Crystal & Space group & Case & Method & Remark & Calculated band gap [eV] \\
\hline
AgAu₄Ga & No. 10 & - & GAM & - & 0.00 \\
GaTl₂Zr & No. 69 & - & rev-vdW-DF2 & - & 0.00 \\
Ca₄F₂O₃ & No. 12 & - & HSE03 & - & 5.40 \\
InO₄Ta (001) surface & No. 12 & 19.9 Å thin film & vdW-DF-cx & - & 2.45 \\
Hf₂IrSi₂ & - & slab model of the (100) surface, thickness ≈ 8 Å, indices referred to the ordered cell, Ni substituted for the outermost Ir & hybrid DFT (HSE06) & - & 0.00 \\
Hf2PtGa2 & C2/m & (100) surface, 9.0 Å film & WC & - & 0.00 \\
In₂Sc₃Se₆ & - & slab model of the (010) surface, thickness ≈ 12 Å, indices referred to the ordered cell, Al substituted for the outermost In & hybrid DFT (HSE06) & - & 0.00 \\
YMn2PN & Cmcm & (100) surface, 3.6 Å film & DFT-LDA & - & 0.00 \\
Ta4MoC4 & I4/m & - & hybrid DFT (HSE06) & - & 0.00 \\
ordered Bi₂Se₀.₅Te₂.₅ & No. 12 & - & HSE12 & doubtful: so small a gap may close between the k-points & 0.05 \\
Cu₂HfSc₃ (110) surface & No. 123 & 4.5 Å thin film & HSEsol+SOC & - & 0.00 \\
AlCa₂Si (010) surface & No. 38 & 19.9 Å thin film & hybrid DFT (HSE06) & - & 0.00 \\
BiBr₆CsLi₂ (112̄0) surface & No. 148 & 3.5 Å thin film & hybrid DFT (HSE06) & - & 2.08 \\
CaFeIrP2 & I-4m2 & - & PBEsol+DMFT & - & 0.00 \\
Ag₄Zr (001) surface & No. 71 & 7.3 Å thin film & SCAN+rVV10 & - & 0.00 \\
N₂TiV₂W (010) surface & No. 44 & 4.2 Å thin film & hybrid DFT (HSE06) & - & 0.00 \\